DFT results

1. N3 W1 Y1 (#15), nitrogen-site vacancy ($\mathrm{V_{N}}$), Wyckoff site 8f, x = 0.13, y = 0.24, z = 0.15: DFT-HSE06 (remark: further charges may be stable) transition level above valence band (+2/+1) 0.93 eV, transition level below conduction band (+2/+1) 2.45 eV, transition level above valence band (+1/0) 2.62 eV, transition level below conduction band (+1/0) 0.75 eV
2. dititanium carbide (#227), dilute boron at the carbon position ($\mathrm{B_{C}}$): DFT-r2SCAN heat of solution at saturation 0.90 eV, change of volume 2.4 Å³ per solute atom
3. CuCr2Se4 (Fd-3m), (110) surface, ending in Se over Cr: DFT-r2SCAN work function 5.72 eV
4. wurtzite beryllium monoxide (#186), interstitial lithium ($\mathrm{Li_{i}}$): DFT-HSE06 (remark: further charges may be stable) transition level above valence band (+1/0) 8.53 eV, transition level below conduction band (+1/0) 1.04 eV
5. monoclinic hafnium(IV) oxide (#14), fluorine–strontium defect pair ($\mathrm{F_{i}}$–$\mathrm{Sr_{Hf}}$): PBE0 (remark: Sr_Hf–F_i(0) can rearrange into a lower defect; the host may rearrange around Sr_Hf–F_i(0); Sr_Hf–F_i can rearrange into a lower defect; the host may rearrange around Sr_Hf(0); the host may rearrange around F_i(0); F_i can rearrange into a lower defect) binding energy (positive if they attract) (Sr_Hf(0) + F_i(0) → Sr_Hf–F_i(0)) 1.81 eV
6. ordered Ba$_{1.5}$Ca$_{0.5}$Si (#72), boron at the silicon position ($\mathrm{B_{Si}}$), at the chemical potential limit most favorable to the defect: r²SCAN with HSE06 band edges (remark: further charges may be stable) formation energy with Fermi level at valence band top (charge +3) 2.36 eV, formation energy with Fermi level at valence band top (charge +2) 2.19 eV, formation energy with Fermi level at valence band top (charge +1) 2.36 eV, formation energy with Fermi level at valence band top (charge 0) 2.20 eV, formation energy with Fermi level at valence band top (charge -1) 2.59 eV
7. perovskite TlCrO$_3$, (121) facet, terminated by O over 2 O, from the bulk band edges: DFT-HSE06 ionization energy 6.68 eV
8. O8 Sc1 Te2 V1 (#14), tellurium-on-scandium antisite defect ($\mathrm{Te_{Sc}}$): DFT-HSE06 transition level above valence band (+3/+1) 1.64 eV, transition level below conduction band (+3/+1) 2.35 eV, transition level above valence band (+1/0) 2.61 eV, transition level below conduction band (+1/0) 1.38 eV
9. Be1 Cu2 S4 Si1 (#121), self-localized hole: DFT-r2SCAN (remark: no self-trapped carrier was found) trapping energy 0.00 eV
10. dicesium chromium tetrachloride (#139): r²SCAN+rVV10 formation energy -2.02 eV/atom
11. ordered ZnTe$_{0.5}$Se$_{0.5}$ (#8), neutral selenium-site vacancy ($\mathrm{V_{Se}}$), 2a site (0.18, 0, 0.05), Se-rich conditions: r²SCAN+rVV10 unrelaxed formation energy 4.61 eV, change of net moment 0.0 μB
12. Ca4 Ga3 Zn1 (#25), (001) facet, terminated by Ca over Ga: DFT-r2SCAN work function 2.65 eV